First-principles data

a-InGaZnO4 cooled at a rate of 3 × 10¹² K/s, In atom (bonded to 5 O; to 6 O without the defect; 2.17 Å from the defect) at an O vacancy (charge +2; the missing O was bonded to 2 In and 1 Zn; nearest metals In at 2.2 Å, Zn at 2.5 Å, Ga at 2.9 Å, In at 3.4 Å and Zn at 3.5 Å)
functional: LAK on r2SCAN geometries
remark: such values missed their lab check, which had only other elements; a learned potential made the glass
¹¹⁵In nuclear quadrupole coupling constant (C_Q): -258 MHz